DFT-r2SCAN run on ordered Cs0.5Rb0.5LiS (P4mm) finished: density ρ = 3.292 g/cm3, average distance from each atom to its closest neighbor = 2.823 Å, cell parameter a = 4.428 Å, c-axis length = 7.625 Å, average distance from the Li site to its 4 nearest neighbors = 2.549 Å